DFT results

K2NaSbSe4 (I-42m); DD-r²SCANH with spin-orbit coupling; calculated energy gap: 2.9 eV
silver lanthanum molybdate (I-4); B3LYP; calculated energy gap: 4.6 eV
Hg3ZrSe2Br6 (C2/c); HSE06; calculated energy gap: 3.1 eV
ScRhSb (Pnma); r2SCAN; calculated energy gap: 0.0 eV
barium mercury indium germanide (BaHg4In2Ge2) (P4/mmm); PBEsol; calculated energy gap: 0.0 eV
Al2GaAsS3 (Cm), start: r²SCAN; GW (G₀W₀@r²SCAN); calculated energy gap: 2.7 eV
Sm2OTeF2 (P6_3/m); r2SCAN (remark: 4f levels left out); calculated energy gap: 2.6 eV
LaCo4Si3P9 (R3); HSE06; calculated energy gap: 0.1 eV
ScSeCl (P3m1); HSE06; calculated energy gap: 3.0 eV
Sr3Hf3O12B2 (P-62m); HSE06; calculated energy gap: 5.2 eV
cadmium iodate (P2_1); G0W0 with spin-orbit coupling; calculated energy gap: 5.5 eV
CsTaP2O8 (P2_1/m); DD-r²SCANH with spin-orbit coupling; calculated energy gap: 6.5 eV
LuAsO4 (I41/a); HSE06; calculated energy gap: 5.9 eV
TlSbSe2 (Cm); HSE06; calculated energy gap: 0.6 eV [expt.: TlSbSe2 (monoclinic, P21): band gap = 0.82 eV (single crystal)]
lanthanum protactinium oxide (LaPaO4) (P4/mmm); HSE06; calculated energy gap: 3.9 eV
ScHfRu2 intermetallic (Fm-3m); r2SCAN; calculated energy gap: 0.0 eV
barium thorium manganese antimonide (Ba2ThMn2Sb4) (C2/m); HSE06; calculated energy gap: 0.4 eV
Al12Sr8O21Te2 (P1); HSE06; calculated energy gap: 2.3 eV
Y2CBr2 (R-3m); HSE06+D3; calculated energy gap: 1.6 eV
CsHgBi (P63/mmc); r²SCAN+rVV10; calculated energy gap: 0.0 eV
lithium iron(III) oxide (Fd-3m); HSE06; calculated energy gap: 2.3 eV
cadmium gallium aluminum telluride (CdGaAlTe4) (I-4); DD-RSH-CAM with spin-orbit coupling; calculated energy gap: 1.9 eV
barium silver tin germanide (BaAg2SnGe) (I4mm); LDA; calculated energy gap: 0.0 eV
scandium germanide (Sc4Ge3) (I-43d); r2SCAN; calculated energy gap: 0.0 eV